{"formula": "ZnMnTe2", "sg": "P-4m2", "xc": "r2SCAN+SOC", "magnetic anisotropy constant [MJ/m³]": -0.21, "magnetic anisotropy energy [meV per magnetic atom]": -0.16}
{"formula": "K2Li2HfSe4", "sg": "C2/m", "xc": "r2SCAN", "mean electron effective mass [electron masses]": 0.52}
{"formula": "Cr4RuIr", "sg": "F-43m", "xc": "r2SCAN", "volume [Å³ per atom]": 12.1}
{"formula": "Tl2GaNp3O12", "sg": "P-1", "xc": "r2SCAN+U", "mean Bader basin volume (Tl) [Å³]": 35.4, "mean Bader basin volume (Ga) [Å³]": 6.9, "mean Bader basin volume (Np) [Å³]": 14.0, "mean Bader basin volume (O) [Å³]": 15.5}
{"formula": "RbUV2O8", "sg": "P-3m1", "xc": "r2SCAN+U", "electrons per atom (filled shells, Rb 4p)": 6.0, "band centre from the valence band top (filled shells, Rb 4p) [eV]": -9.08, "electrons per atom (filled shells, U 6d)": 1.5, "band centre from the valence band top (filled shells, U 6d) [eV]": -3.93, "electrons per atom (filled shells, U 5f)": 2.5, "band centre from the valence band top (filled shells, U 5f) [eV]": -1.69}
{"formula": "ZnCoTe3O8", "sg": "C2", "xc": "r2SCAN+U", "computed band gap [eV]": 3.30}
{"formula": "Rb3U3TiS8", "sg": "R-3m", "xc": "r2SCAN+rVV10", "states at Fermi level with spin-orbit coupling [per eV per atom]": 0.32}
{"formula": "SrAg2BSe4", "sg": "I222", "xc": "r2SCAN", "elastic constant (C44) [GPa]": 17.8, "elastic constant (C55) [GPa]": 22.4, "elastic constant (C66) [GPa]": 23.8}
{"formula": "CsAgTiF6", "sg": "P312", "xc": "r2SCAN shifted to the HSE06 gap", "refractive index at 589 nm (across c)": 1.51, "refractive index at 589 nm (along c)": 1.48}
{"formula": "Ba5Pd2Ag", "sg": "I4/mcm", "xc": "r2SCAN", "reflectance (450 nm) [%]": 37, "reflectance (550 nm) [%]": 52, "reflectance (633 nm) [%]": 59, "reflectance (650 nm) [%]": 59}
{"formula": "K2NaBiBr6", "sg": "P21/c", "xc": "r2SCAN+rVV10", "mean Bader basin volume (K) [Å³]": 21.9, "mean Bader basin volume (Na) [Å³]": 9.5, "mean Bader basin volume (Bi) [Å³]": 21.7, "mean Bader basin volume (Br) [Å³]": 41.8}
{"formula": "CsSbH2Br8", "sg": "P-1", "xc": "r2SCAN+rVV10 shifted to the HSE06 gap", "computed onset above band gap [eV]": 0.00, "onset of direct absorption at 10 per μm [eV]": 2.50, "direct absorption at 589 nm [per μm]": 2.0, "efficiency of an ideal solar cell 0.5 μm thick by direct absorption [%]": 21.7}
{"formula": "ZnFeVO4", "sg": "C2/m", "xc": "r2SCAN+U", "electrons per atom (filled shells, O 2p)": 5.2, "band centre from the valence band top (filled shells, O 2p) [eV]": -4.52}
{"formula": "Ca3Ni7Zn2", "sg": "R-3m", "xc": "r2SCAN", "width of hyperbolic range [eV]": 0.00, "mean interband ε2 from 800 to 2500 nm": 49}
{"formula": "NaInSn2Br8", "sg": "P2/m", "xc": "r2SCAN+rVV10", "quadrupole coupling size (In) [MHz]": 33.8, "highest NQR line (In) [MHz]": 5.35, "field gradient Vzz (Sn) [×10²¹ V/m²]": -3.79, "field gradient's asymmetry (Sn)": 0.65}
{"formula": "Na3PaPu2Se6", "sg": "C2/m", "xc": "r2SCAN+rVV10", "mean Bader basin volume (Na) [Å³]": 9.6, "mean Bader basin volume (Pa) [Å³]": 21.6, "mean Bader basin volume (Pu) [Å³]": 22.2, "mean Bader basin volume (Se) [Å³]": 37.0}